First-principles data

Calculations on AgCu2PSe4 [I-42m] with HSE yield a calculated least direct gap of 1.40 eV, a density of 5.47 g/cm³ and an energy above competing phases of -3 meV/atom.